Simulation summary

LAK predicts that rhombohedral Sn2Ge3 in R3m has a density of states within about 0.2 eV of the Fermi level of 0.028 states/eV per atom.